Task: estimate the vdW-DF3-opt2 result for the (110) surface of BaYAgSe3 [Cmcm] (4.0 Å film).
Answer: electron affinity χ 3.9 eV

Task: estimate the DFT (PBEsol) result for a 2D sheet of SbS2.
Answer: electron affinity χ 3.5 eV

Task: estimate the r2SCAN meta-GGA result for the (110) face of BaTiV2O8 [C2/m, No. 12] (14.1 Å thick film) (remark: doubtful: the cell isn't fully relaxed).
Answer: electron affinity χ 3.9 eV

Q: What does DFT (PBEsol) give for the (110) face of Rb2KOCl [Cmcm, No. 63] (3.9 Å thick film)?
A: The electron affinity χ is 1.1 eV.

Task: estimate the r2SCAN meta-GGA result for the (100) face of Cs2PdHgCl6 [I4/mmm, No. 139] (14.8 Å thick film).
Answer: electron affinity χ 5.0 eV

Task: estimate the DFT-LDA result for the (100) face of Cd2HgS2Se [Cmc2_1, No. 36] (12.6 Å thick film).
Answer: electron affinity χ 4.9 eV

Q: What does r2SCAN meta-GGA give for Se at the Cl position (Se_Cl) in a sheet of ZrBrCl (12.5% Se doping) (remark: doubtful)?
A: The electron affinity χ is 4.2 eV.

Task: estimate the DFT (PBEsol) result for the (010) surface of Rb5ClI4 [Immm] (10.8 Å film).
Answer: electron affinity χ 1.7 eV

Q: What does r2SCAN meta-GGA give for the (110) face of BNbO4 [F-43m, No. 216] (8.1 Å thick film)?
A: The electron affinity χ is 5.2 eV.

Q: What does HSEsol give for the (001) face of CaCoF4 [I4_1/a, No. 88] (10.9 Å thick film)?
A: The electron affinity χ is 2.4 eV.

Task: estimate the DFT (PBEsol) result for the (010) face of CsSnSb [C2/m, No. 12] (8.9 Å thick film).
Answer: electron affinity χ 3.2 eV

Task: estimate the r2SCAN meta-GGA result for the (110) surface of LaCN2F [P21/m] (6.3 Å film) (remark: doubtful: the cells may differ in a second way, such as a distortion that only some of them made, so their differences needn't come from the stated change).
Answer: electron affinity χ 1.8 eV

Task: estimate the SCAN+rVV10 result for the (11-20) face of Ba2AuO2Br [R-3m, No. 166] (4.3 Å thick film).
Answer: electron affinity χ 1.0 eV

Q: What does HSE06+D3 give for a sheet of InGa3Te2Se2 [Cm] (2 layers) (remark: doubtful)?
A: The electron affinity χ is 4.5 eV.

Task: estimate the r²SCAN+SOC result for the (010) surface of GaAl2P2Sb [Cm] (6.0 Å film).
Answer: electron affinity χ 4.9 eV

Task: estimate the r²SCAN+rVV10 result for the (100) surface of Pb3SSeTe [C2/m] (6.5 Å film).
Answer: electron affinity χ 4.3 eV

Task: estimate the DFT (PBEsol) result for the (010) face of SrS3 [Aea2, No. 41] (16.1 Å thick film).
Answer: electron affinity χ 3.8 eV

Task: estimate the HISS result for the (010) face of MgCdZnSe3 [Imm2, No. 44] (6.2 Å thick film).
Answer: electron affinity χ 3.4 eV

Q: What does HSE06 hybrid DFT give for the (11-20) face of BeZn2Te3 [P3m1, No. 156] (8.4 Å thick film)?
A: The electron affinity χ is 3.0 eV.

Q: What does DFT (PBEsol) give for the (010) face of Cs2SnHg2Te4 [C2/m, No. 12] (7.0 Å thick film)?
A: The electron affinity χ is 2.8 eV.

Q: What does WC give for the (110) face of In2Ti2O7 [C2/m, No. 12] (5.2 Å thick film)?
A: The electron affinity χ is 4.1 eV.

Task: estimate the r2SCAN meta-GGA result for the (11-20) face of In3Al2N2P3 [R3m, No. 160] (7.6 Å thick film).
Answer: electron affinity χ 4.4 eV

Q: What does SCAN give for the (11-20) face of InGaAlAs3 [P3m1, No. 156] (6.2 Å thick film)?
A: The electron affinity χ is 4.7 eV.

Q: What does BEEF-vdW give for the (100) face of KHSe3 [P-1, No. 2] (18.9 Å thick film)?
A: The electron affinity χ is 4.0 eV.